Calculated properties

crystal	symmetry	system	theory	result
V₃Nb₃Ge₂Si	P6̄2m, No. 189	-	DFT-r2SCAN	computed band gap 0.00 eV
Cs2PtBi2	Cmcm	on the lattice of Cs2PtSb2	TASK	mean electron effective mass 0.57 m_e
W₂CrMo intermetallic	P4/mmm, No. 123	-	DFT-PBEsol	density of states within about 0.2 eV of the Fermi level 0.560 states/eV per atom; mean Fermi velocity 5.300 10⁵ m/s
Sr₂TeCl₂	P3̄m1, No. 164	-	r2SCAN+D3(BJ)	elastic constant C33 52.86 GPa; elastic constant C44 26.83 GPa; Poisson's ratio (Hill average) 0.292; longitudinal speed of sound in a polycrystal 3.985 km/s; transverse speed of sound in a polycrystal 2.162 km/s; elastic Debye temperature 227.0 K